First-principles data

- H-passivated Si0.25Ge0.75(001) with a 2×1 reconstruction, reaction H* + H* → H2(g) (recombinative desorption) at neighbouring atoms of two dimers in one row (Si-H and Si-H), 2.51 nm² cell: rev-vdW-DF2//r²SCAN+rVV10 (remark: r2SCAN+rVV10 missed its lab check on barriers; one random arrangement of the alloy) E_act 2.09 eV, reverse barrier from the adsorbed products -0.06 eV, overall activation energy, largest rise from any state to a later one, with desorption included 2.22 eV
- amorphous Hf2Si2O5N2, reaction Si-O + HF → Si-F + H-O of one molecule with one Si-O bond, at one 1.6 Å bond picked for a low transition state, with the attacked Si bonded to 3 O and 1 N, and the leaving O to 1 Si and 1 Hf at an angle of 137° to the bond: rev-vdW-DF2 on r²SCAN+rVV10 geometries (remark: barely checked against measurements; a learned potential made the glass; other bonds change too; probably about 0.2 eV too low, to judge by coupled cluster on molecules; the search is unsure in glasses with a metal; the highest of 2 saddles; includes the molecule's move from another atom, where it may react more easily; the attacked bond doesn't fully break) transition-state energy above the molecule's lowest state beside the bond 0.08 eV
- Si(001)-(2×1), otherwise clean, 1 subsurface P atom under the site, reaction SiH2Cl* → SiHCl* + H* (decomposition of an adsorbed fragment; the group's H moves to a surface Si atom that is three or more bonds from its site, and its Si atom bonds to a surface Si atom that is two bonds from its site) at the two atoms of one dimer (Si-SiH2Cl and Si-Cl), 2.36 nm² cell: rev-vdW-DF2//r²SCAN+rVV10 (remark: r2SCAN+rVV10 missed its lab check on barriers; a bare dimer is flat rather than buckled in some state; a spin crossing wasn't calculated; its electronic state is in doubt) E_act 0.93 eV, ΔE‡_rev 1.12 eV
- α-cristobalite SiO2(101) surface with 4.9 single silanols/nm², etch step (*O)3Hf(OH) + HF(g) + H2O(g) → (*O)3HfF + H2O(g) + H2O(g) (HF replacing OH, with H2O as the proton's relay; Hf in place of the reacting Si atom), 1.63 nm² cell: r²SCAN+rVV10 (remark: this method missed its lab check on barriers; a barrierless path may exist; the saddle may be that of another motion) activation barrier (from an intermediate) 0.71 eV, relative TS energy (separated reactants = 0) -1.57 eV, reverse barrier from an intermediate 0.70 eV, overall activation energy (maximum energy rise from any state to any later state, desorption included) 1.80 eV
- otherwise H-covered Si(001)-2×1 with unrebonded SB steps, reaction GeH3* + H* → GeH2* + H2(g) (elimination from an adsorbed fragment; the group's H leaves with the other site's H) at two neighbouring atoms of a step's edge (Si-GeH3 and Si-H), 4.73 nm² cell: HSE06-D3(BJ)//r²SCAN+rVV10 (remark: not checked against measurements) E_act 2.29 eV, reverse barrier from an intermediate 0.18 eV
- Mo (110), bare, reaction C4H11OSi* + H2 → SiMe3(OMe) + H* at a full inhibitor layer of methoxytrimethylsilane (bound by SiMe3(OMe) → SiC4H11O* + ½ H2; 2.6 per nm²), 1.54 nm² cell: rev-vdW-DF2//r²SCAN+rVV10 (remark: r2SCAN+rVV10 missed its lab check on layers' densities and losses; a barrierless path may exist; a higher saddle may lie on the way; a lower path may exist; the adsorbed molecule has a nearly broken bond; the saddle covers only part of the step) E_TS − E_IS, with the adsorbed state as initial state (IS) 0.56 eV
- Si(001)-2×1 with H background coverage around the reaction site and one Sb atom just beneath that site, reaction SiHCl3(g) → SiHCl2* + Cl* (dissociative adsorption) at the two atoms of one dimer (bare Si and bare Si), 2.36 nm² cell: r²SCAN+rVV10 (remark: this method missed its lab check on barriers; a lower path may exist) surface reaction barrier from the adsorbed reactant, E_act 0.31 eV, saddle-point energy relative to the separated reactants -0.06 eV, ΔE‡_rev 1.45 eV, max(E_j − E_i) over all states i and later states j of the reaction path 0.31 eV
- 2×1-reconstructed Si(001) with rebonded SB steps, otherwise H-terminated, reaction BH3(g) → BH2* + H* (dissociative adsorption) at two neighbouring rebonded atoms at a step's foot (bare Ge and bare Ge), 4.73 nm² cell: HSE06-D3(BJ)//r²SCAN+rVV10 (remark: r2SCAN+rVV10 missed its lab check on barriers; a higher saddle may lie on the way; the saddle covers only a later part of the step) forward barrier from the beginning of the reaction path 0.01 eV, saddle-point energy relative to the separated reactants -1.42 eV, ΔE‡_rev 0.52 eV
- hydroxylated α-Al2O3(0001) with 15.3 bridging OH/nm², reaction O-H* + SiMe3(NHSiMe3) → O-SiMe3* + SiMe3(NH2) (first ligand exchange), 1.37 nm² cell: rev-vdW-DF2//r²SCAN+rVV10 (remark: r2SCAN+rVV10 missed its lab check on barriers) surface reaction barrier from the adsorbed reactant, E_act 1.97 eV, saddle-point energy relative to the separated reactants 1.28 eV, reverse barrier from the adsorbed products 2.14 eV, overall activation energy, largest rise from any state to a later one, with desorption included 1.97 eV
- hydroxylated m-ZrO2(-111) slab carrying 4.5 bridging OH per nm², reaction C6H6N* + H* → aniline at a full inhibitor layer of aniline (bound by aniline + OH* → C6H6N* + H2O; 2.3 per nm²), 1.33 nm² cell: r²SCAN+rVV10 (remark: this method missed its lab check on layers' densities and losses) ΔE‡ 0.33 eV, heat of reaction at the DFT energy level (ΔE), to adsorbed products -0.10 eV, ΔE_rxn to the separated products 1.62 eV, energy cost of desorbing the volatile by-product 1.73 eV
- W (110), bare, reaction EtI → C2H5* + I* (EtI = iodoethane), 1.13 nm² cell: optB88-vdW//r²SCAN+rVV10 (remark: r2SCAN+rVV10 missed its lab check on barriers) E_TS − E_IS, with the adsorbed state as initial state (IS) 0.18 eV, E_TS − E(separated reactants) -1.11 eV
- NH2/NH-terminated β-Si3N4(0001) (6.0 NH2 nm⁻², 6.0 NH nm⁻²), reaction N-H* + SiI4 → N-SiI3* + HI (first ligand exchange), 1.50 nm² cell: r²SCAN+rVV10 (remark: this method missed its lab check on barriers; a lower path may exist) surface reaction barrier from the adsorbed reactant, E_act 1.01 eV, saddle-point energy relative to the separated reactants 0.51 eV, reverse barrier from the adsorbed products 1.30 eV, overall activation energy, largest rise from any state to a later one, with desorption included 1.01 eV
- GaN(10-10), with one F on each top Ga and one H on each top N, etch step *NH + HCl(g) → Cl (on 1 Ga) + *NH-H (HCl splitting its H-Cl bond), 0.99 nm² cell: HSE06-D3(BJ)//r²SCAN+rVV10 (remark: not checked against measurements) E(TS) − E(adsorbed reactants) 2.03 eV, relative TS energy (separated reactants = 0) 1.55 eV, backward activation energy E_a,b 0.60 eV
- amorphous Al2SiO5, reaction Si-O + NH3 → Si-NH2 + H-O of one molecule with one Si-O bond, at one 1.6 Å bond picked for a low product, with the attacked Si bonded to 4 O, and the leaving O to 1 Si and 1 Al at an angle of 156° to the bond: PBE0-D3(BJ) on r²SCAN+rVV10 geometries (remark: barely checked against measurements; a learned potential made the glass; other bonds change too; probably about 0.2 eV too low, to judge by coupled cluster on molecules; the search is unsure in glasses with a metal; the highest of 3 saddles; includes the molecule's move from another atom, where it may react more easily; a higher saddle may lie on the way) transition-state energy above the molecule's lowest state beside the bond 2.23 eV
- fluorinated monoclinic HfO2(-111), with 18.3 F per nm², ligand transfer F* + SiHCl(CH3)2 → Cl* + SiHF(CH3)2, which hands Cl to a top Hf atom (originally bonded to 5 F and 3 O), 1.31 nm² cell: RPBE//r²SCAN+rVV10 (remark: r2SCAN+rVV10 missed its lab check on barriers; a lower path may exist; the starting site has a lower form; the surface is metastable, as it has a lower form) forward activation barrier starting from the adsorbed reactant 1.81 eV, transition-state energy vs. reactants at infinite separation 2.18 eV, reverse barrier from the adsorbed products 0.18 eV
- Ru (0001), bare, reaction C3H7O* → C3H6O + H* at a full inhibitor layer of isopropanol (bound by iPrOH → C3H7O* + ½ H2; 3.8 per nm²), 1.57 nm² cell: rev-vdW-DF2//r²SCAN+rVV10 (remark: r2SCAN+rVV10 missed its lab check on layers' densities and losses; a higher saddle may lie on the way) ΔE‡ 0.89 eV